Computed values

Mo2Tc5Ge2 (I4/mmm, tetragonal) | r2SCAN | E_form: -0.06 eV/atom
ZnGaBO4 (R3) | HSE06 | calculated min. direct gap: 5.06 eV
CdIn (Pm-3m, cubic) | PBEsol | calculated Eg: 0.00 eV
Sr4Dy2NiGa2O11 (C2/m, monoclinic) | HSE06 (remark: 4f levels left out) | calculated min. direct gap: 4.32 eV